Compound	Space group	System	Theory	Remark	Result
CaClI	C2/m	under 2 GPa pressure	rVV10	-	wavenumber of the lowest-lying optical phonon at the Brillouin zone centre (negative if imaginary) 40.95 1/cm
Mg₂ZnSSe₂	P3m1	same cell size and shape as Cd₂ZnSSe₂	PET-MAD-S 1.6 (machine-learned potential)	-	wavenumber of the lowest-lying optical phonon at the Brillouin zone centre (negative if imaginary) 33.52 1/cm
NaLiCdO₂	C2/m	biaxially strained by +1.5% in the (001) plane	evGW0@r2SCAN	-	theoretical electronic band gap 2.72 eV
AlBAs₂	P4̄m2	biaxially strained by -1% in the (100) plane	r2SCAN	-	wavenumber of the lowest-lying optical phonon at the Brillouin zone centre (negative if imaginary) 82.10 1/cm; lattice thermal conductivity (κxx + κyy + κzz)/3 at 300 K 52.20 W/(m K); basal-plane (⊥ c) lattice thermal conductivity at T = 300 K 60.97 W/(m K); lattice thermal conductivity in the c direction at 300 K 34.65 W/(m K); mean phonon thermal conductivity κph at 300 K, excluding phonon-isotope scattering 53.33 W/(m K)
ZrTiNb₂N₄	Pmmm	-	r2SCAN	-	volumetric mass density 7.345 g/cm³; average nearest-neighbor distance 2.169 angstrom; lattice constant a 3.122 angstrom; b 4.425 angstrom; c lattice constant 6.235 angstrom; average distance from the Nb site to its 6 nearest neighbors 2.208 angstrom
CsTlCu₂Br₃Cl	P1	-	PBEsol+D3	-	theoretical electronic band gap 2.47 eV
CaAl₂C₂	P3̄m1	-	LAK	-	harmonic mean of the directional hole effective masses 0.486 mₑ
Cs2Li2SeTe	P4mm	-	PET-OMAD-S (machine-learned potential)	-	mean atomic volume 30.8 Å³ per atom
TaNb₂Co₆Ga₃	Immm	-	HSE06	-	DOS within ~0.4 eV of EF 0.290 states/eV per atom; degree of spin polarisation around EF -15.57 %; maximum local spin moment 1.444 Bohr magnetons; ΔH_mix relative to TaCo₂Ga (Fm3̄m) and NbCo₂Ga (Fm3̄m) 0.738 meV per atom
GaInSe2	R3m	-	PBEsol	-	ΔHf -0.38 eV atom⁻¹
Cd2SnGeP4	I-4	-	MACE-MPA-0+D3(BJ) (machine-learned potential)	-	mean atomic volume 23.9 Å³ per atom
TaCrC	P3m1	biaxially strained by +0.75% in the (112̄0) plane	PET-OMat-S (machine-learned potential)	without LO-TO splitting	highest optical phonon frequency at Γ 638 1/cm